First-principles data

formula, symmetry, functional, result
monoclinic Na2CdPuS4, "P2/m, #10", r²SCAN shifted to the HSE06 gap, refractive index extrapolated to infinite wavelength 2.44; ion-clamped dielectric constant 5.95; refractive index at 589 nm 2.55; optical birefringence (λ → ∞) 0.285; birefringence value (Δn) at λ = 589 nm 0.350; direct absorption onset at α = 1 μm⁻¹ 1.74 eV
cubic AlMo4Te4Se4, "F-43m, #216", r²SCAN shifted to the HSE06 gap, refractive index extrapolated to infinite wavelength 3.44; ion-clamped dielectric constant 11.8; refractive index at 589 nm 3.78; direct absorption onset at α = 1 μm⁻¹ 1.05 eV; calculated absorption edge offset above Eg 0.18 eV; direct absorption onset at α = 10 μm⁻¹ 1.84 eV
Ba2CmRuO6, Fm-3m, r²SCAN shifted to the HSE06 gap, refractive index extrapolated to infinite wavelength 2.58; ion-clamped dielectric constant 6.66; refractive index at 589 nm 2.45; direct absorption onset at α = 1 μm⁻¹ 1.65 eV; calculated absorption edge offset above Eg 0.16 eV; direct absorption onset at α = 10 μm⁻¹ 1.70 eV
orthorhombic K2CuBr2Cl, "Cmcm, #63", r²SCAN+rVV10 shifted to the HSE06 gap, refractive index extrapolated to infinite wavelength 1.69; ion-clamped dielectric constant 2.86; refractive index at 589 nm 1.72; optical birefringence (λ → ∞) 0.050; birefringence value (Δn) at λ = 589 nm 0.053; Abbe number Vd 29
Ba2CuGe2O7, P-421m, r²SCAN shifted to the HSE06 gap, refractive index extrapolated to infinite wavelength 1.71; ion-clamped dielectric constant 2.93; refractive index at 589 nm 1.74; optical birefringence (λ → ∞) 0.020; birefringence value (Δn) at λ = 589 nm 0.028; Abbe number Vd 41
KTl2Np3O12, R-3m, r²SCAN shifted to the HSE06 gap with spin–orbit coupling, refractive index extrapolated to infinite wavelength 2.22; ion-clamped dielectric constant 4.95; refractive index at 589 nm 2.43; optical birefringence (λ → ∞) 0.093; birefringence value (Δn) at λ = 589 nm 0.267; direct absorption onset at α = 1 μm⁻¹ 2.24 eV
orthorhombic FeHfF6, "Immm, #71", r²SCAN+U shifted to the HSE06 gap, refractive index extrapolated to infinite wavelength 1.44; ion-clamped dielectric constant 2.08; refractive index at 589 nm 1.45; optical birefringence (λ → ∞) 0.009; birefringence value (Δn) at λ = 589 nm 0.010; Abbe number Vd 62
trigonal ordered Ba0.5Sr0.5Fe2O4, "P-31m, #162", r²SCAN+U shifted to the HSE06 gap, refractive index extrapolated to infinite wavelength 1.95; ion-clamped dielectric constant 3.82; refractive index at 589 nm 2.01; optical birefringence (λ → ∞) 0.024; birefringence value (Δn) at λ = 589 nm 0.031; Abbe number Vd 22
Sr2AuP, P21/m, r²SCAN+rVV10 shifted to the HSE06 gap, refractive index extrapolated to infinite wavelength 3.34; ion-clamped dielectric constant 11.2; refractive index at 589 nm 4.17; optical birefringence (λ → ∞) 0.072; birefringence value (Δn) at λ = 589 nm 1.357; direct absorption onset at α = 1 μm⁻¹ 1.43 eV
triclinic AgMoF6, "P-1, #2", r²SCAN+U shifted to the HSE06 gap, refractive index extrapolated to infinite wavelength 1.74; ion-clamped dielectric constant 3.02; refractive index at 589 nm 1.95; optical birefringence (λ → ∞) 0.094; birefringence value (Δn) at λ = 589 nm 0.229; direct absorption onset at α = 1 μm⁻¹ 2.11 eV
C16H20CoO10, P-1, r²SCAN+rVV10 shifted to the HSE06 gap, refractive index extrapolated to infinite wavelength 1.71; ion-clamped dielectric constant 2.92; refractive index at 589 nm 1.74; optical birefringence (λ → ∞) 0.378; birefringence value (Δn) at λ = 589 nm 0.418; Abbe number Vd 32
monoclinic LiMoBr6, "C2/m, #12", r²SCAN+U+rVV10 shifted to the HSE06 gap, refractive index extrapolated to infinite wavelength 2.84; ion-clamped dielectric constant 8.07; refractive index at 589 nm 2.22; optical birefringence (λ → ∞) 0.533; birefringence value (Δn) at λ = 589 nm 1.204; direct absorption onset at α = 1 μm⁻¹ 1.19 eV